Computed values

bare amorphous Al2O3, surface O atom (bonded to 2 Al; 3.7 Å below the adsorbate-free surface's top heavy atom) beside reacted EtOH (split into C2H5O (on Al) and H (on O)), coverage 0.90 per nm² by r2SCAN+rVV10 (remark: one small patch, and a learned potential made the glass; other products may be lower) => distance from O to its nearest bonded Al neighbour 1.69 Å, length of the longest oxygen–aluminum bond 1.70 Å